Computed values

crystal & symmetry & functional & theoretical band gap [eV] \\
\hline
rhombohedral Ga3In14Pt2O8F15 & R-3, No. 148 & r2SCAN & 2.5 \\
triclinic C15H19ClN2OS & P-1, No. 2 & HSE06 & 3.6 \\
monoclinic ZrAlBr7 & Pc, No. 7 & HSE06 & 4.2 \\
Cs2KAu3Bi2 & R-3m & HSE06 & 1.5 \\
GaSe2 & P-1 & HSE06 & 1.7 \\
triclinic C9H12N4S & P-1, No. 2 & r²SCAN+rVV10 & 2.3 \\
tetragonal RhAgNaF6 & P4_2nm, No. 102 & HSE06 & 0.8 \\
monoclinic VMn2Tl3Te6 & C2/m, No. 12 & HSE06 & 0.0 \\
trigonal PuNiYO6 & P-31c, No. 163 & r²SCAN+U & 1.6 \\
C6H8N10O10 & P-1 & HSE06 & 3.4 \\
Li5CmO5 & C2/m & HSE06 & 0.5 \\
trigonal FeCeI6 & P-31m, No. 162 & HSE06 & 1.6 \\
monoclinic RuMnLaSrO6 & Pc, No. 7 & HSE06 & 1.0 \\
cubic TaInF6 & Fm-3m, No. 225 & HSE06 & 4.9 \\
Y5TiAs6 & C2/m & r2SCAN & 0.0 \\
Cm3AsSe2 & Immm & r²SCAN+rVV10 & 0.0 \\